compound & symmetry & method & result \\
\hline
Rb2MgNp3O12 & R-3m & r2SCAN & shortest Np–O bond length 1.86 Å; shortest Mg–O bond length 2.06 Å; shortest Rb–O bond length 3.28 Å \\
Au3Ge2Sb2 & P-1 & r2SCAN & shortest Au–Ge bond length 2.66 Å; shortest Au–Sb bond length 2.75 Å \\